First-principles data

When an O_F center (site 4 of 6) in InCrBF6 (P1) (doped with 8.33% oxygen) is calculated with r2SCAN+rVV10, the net magnetic moment of the simulation cell (spin only) is 7 μ_B and the maximum site-projected spin moment is 3.015 μ_B. When H substituting for O in MgAl2O4 (I41/amd) (1 in 16) is calculated with DFT (PBEsol) (remark: doubtful: this method may have relaxed the cell to another structure than the given one), the net magnetic moment of the simulation cell (spin only) is 0.473 μ_B and the maximum site-projected spin moment is 0.024 μ_B. We ran r2SCAN meta-GGA on a H_i⁰ center in antifluorite Na2Se (calculated in a cell of 24 atoms) and found that its net magnetic moment of the simulation cell (spin only) is 1 μ_B and its maximum site-projected spin moment is 0.219 μ_B. We ran r2SCAN meta-GGA on a C_N center (next to 3 Ga and 1 Sc) in ScIn2Ga3N6 (P3m1) (1-in-24 replacement) and found that its net magnetic moment of the simulation cell (spin only) is 1 μ_B and its maximum site-projected spin moment is 0.520 μ_B. We ran AK13 on a C_N center (site 5 of 6) in Zn3Al2Zr3N8 (Cm) (1-in-16 replacement) and found that its net magnetic moment of the simulation cell (spin only) is 1 μ_B and its maximum site-projected spin moment is 0.325 μ_B. We ran HSE06 hybrid DFT on a Ge_As center in SrAuAs (P63/mmc) (1-in-8 replacement) (remark: doubtful) and found that its net magnetic moment of the simulation cell (spin only) is 0.250 μ_B and its maximum site-projected spin moment is 0.026 μ_B. We ran DFT-LDA on Zn substituting for Ga (site 2 of 2) in In3GaO6 (R-3) (1 in 4) and found that its net magnetic moment of the simulation cell (spin only) is 1 μ_B and its maximum site-projected spin moment is 0.111 μ_B. When a Bi_Ge center in Li2ZnGeS4 (Pc) (1-in-4 replacement) is calculated with r2SCAN meta-GGA, the net magnetic moment of the simulation cell (spin only) is 1 μ_B and the maximum site-projected spin moment is 0.175 μ_B. When a Ru_Pb center in α-PbO (1-in-16 replacement) is calculated with vdW-DF-cx (remark: doubtful: the moment doesn't fit the electron count, so bands are partly filled on this k-mesh), the net magnetic moment of the simulation cell (spin only) is 2.143 μ_B and the maximum site-projected spin moment is 1.691 μ_B. We ran DFT (PBEsol) on a neutral Te vacancy (site 6 of 7) in W2Mo2STe7 (P3m1) (36-atom cell) and found that its net magnetic moment of the simulation cell (spin only) is 1.974 μ_B and its maximum site-projected spin moment is 0.730 μ_B. When an Ag_Hf center in OII-HfO2 (1-in-8 replacement) is calculated with rev-vdW-DF2, the net magnetic moment of the simulation cell (spin only) is 0.995 μ_B and the maximum site-projected spin moment is 0.245 μ_B. When N substituting for O (4-fold site) in KSbP2O8 (R-3) (1 in 32) is calculated with TASK, the net magnetic moment of the simulation cell (spin only) is 1 μ_B and the maximum site-projected spin moment is 0.614 μ_B. We ran r2SCAN meta-GGA on a Ta_Ti center in TiCu2 (Fd-3m) (1-in-8 replacement) (remark: doubtful) and found that its net magnetic moment of the simulation cell (spin only) is 14.97 μ_B. We ran PBEsol+SOC on a Nb_As center (3-fold site) in alpha-As2Te3 (C2/m) (1-in-12 replacement) (remark: doubtful: the moment doesn't fit the electron count, so bands are partly filled on this k-mesh) and found that its net magnetic moment of the simulation cell (spin only) is 0.548 μ_B, its maximum site-projected spin moment is 0.289 μ_B and its highest atom-resolved orbital moment mL in absolute value is 0.023 μ_B. We ran r2SCAN+D3(BJ) on a neutral V-on-Ca antisite in Ca2VO3 (Immm) (36-atom cell) and found that its net magnetic moment of the simulation cell (spin only) is 3 μ_B and its maximum site-projected spin moment is 2.346 μ_B. When a V_O⁰ center (next to 1 Mn, 1 Sb and 1 Sn) in MnSn2SbO8 (Cmmm) (calculated in a cell of 24 atoms) is calculated with HSEsol, the net magnetic moment of the simulation cell (spin only) is 8 μ_B and the maximum site-projected spin moment is 3.761 μ_B. We ran MGGAC on a neutral N vacancy in HgZnC4N4Se4 (P1) (28-atom cell) and found that its net magnetic moment of the simulation cell (spin only) is 0.994 μ_B and its maximum site-projected spin moment is 0.405 μ_B. When C substituting for S in orthorhombic SiS2 (Ibam) (1 in 24) is calculated with r2SCAN+D3(BJ)-ATM, the net magnetic moment of the simulation cell (spin only) is 2 μ_B and the maximum site-projected spin moment is 1.001 μ_B. When a V_Al⁰ center (site 3 of 4) in GaAlP2 (P3m1) (calculated in a cell of 48 atoms) is calculated with DFT (PBEsol), the net magnetic moment of the simulation cell (spin only) is 0.957 μ_B and the maximum site-projected spin moment is 0.280 μ_B. We ran r2SCAN+D3(BJ) on a Hf_Ca center (site 2 of 2) in two-layer pseudowollastonite (CaSiO3) (1-in-6 replacement) and found that its net magnetic moment of the simulation cell (spin only) is 2 μ_B and its maximum site-projected spin moment is 0.629 μ_B. When a Na_Fe center in epsilon-FeSi (1-in-16 replacement) is calculated with DFT (PBEsol), the net magnetic moment of the simulation cell (spin only) is 0.941 μ_B and the maximum site-projected spin moment is 0.150 μ_B. We ran DFT (PBEsol) on Mg8O2AsS5 (Cm) (far pair) and found that its net magnetic moment of the simulation cell (spin only) is 2 μ_B, its maximum site-projected spin moment is 0.430 μ_B and its pair binding energy (negative = bound) is 0.057 eV. When a Bi_Sn center in Mg4HfSnO8 (F-43m) (1-in-4 replacement) is calculated with optB88-vdW, the net magnetic moment of the simulation cell (spin only) is 0.999 μ_B and the maximum site-projected spin moment is 0.161 μ_B. We ran MS0 on a Zn_Bi center (site 3 of 3) in Bi3InS6 (Cm) (1-in-9 replacement) (remark: doubtful: the moment doesn't fit the electron count, so bands are partly filled on this k-mesh) and found that its net magnetic moment of the simulation cell (spin only) is 0.655 μ_B and its maximum site-projected spin moment is 0.066 μ_B. We ran r2SCAN meta-GGA on a V_Cs⁰ center in Cs2Cu3SnF12 (R-3m) (calculated in a cell of 36 atoms) (remark: not the ground state; doubtful: the moment doesn't fit the electron count, so bands are partly filled on this k-mesh) and found that its net magnetic moment of the simulation cell (spin only) is 6.557 μ_B and its maximum site-projected spin moment is 0.858 μ_B. We ran HSE06 hybrid DFT on a Nb_Cr⁰ center in a sheet of NbCr2Se6 (calculated in a cell of 27 atoms) (remark: doubtful) and found that its net magnetic moment of the simulation cell (spin only) is 13.56 μ_B. We ran DFT (PBEsol) on Sb substituting for Sn (site 2 of 2) in Sn2PtS3Se3 (P3m1) (1 in 8) (remark: doubtful: the moment doesn't fit the electron count, so bands are partly filled on this k-mesh) and found that its net magnetic moment of the simulation cell (spin only) is 0.555 μ_B and its maximum site-projected spin moment is 0.085 μ_B. When a V_Zr⁰ center in Hf2Zr2SnSe10 (P-3m1) (calculated in a cell of 45 atoms) is calculated with r2SCAN-L (remark: doubtful: the moment doesn't fit the electron count, so bands are partly filled on this k-mesh), the net magnetic moment of the simulation cell (spin only) is 2.224 μ_B and the maximum site-projected spin moment is 0.246 μ_B. When a neutral W vacancy (next to 3 S and 3 Se) in W2Mo3S6Se4 (Cm) (30-atom cell) is calculated with DFT (PBEsol) (remark: doubtful), the net magnetic moment of the simulation cell (spin only) is 0.000 μ_B. When a neutral Sr-on-Hf antisite in Ba2SrHf2O7 (I4/mmm) (24-atom cell) is calculated with r2SCAN meta-GGA, the net magnetic moment of the simulation cell (spin only) is 2 μ_B and the maximum site-projected spin moment is 0.381 μ_B. When a N_O center (site 1 of 2) in LuH2O2Cl (Pnma) (1-in-16 replacement) is calculated with r2SCAN meta-GGA, the net magnetic moment of the simulation cell (spin only) is 1 μ_B. When a V_Gd⁰ center in KGdTe2 (R-3m) (calculated in a cell of 28 atoms) is calculated with r2SCAN meta-GGA, the net magnetic moment of the simulation cell (spin only) is 39 μ_B and the maximum site-projected spin moment is 6.788 μ_B.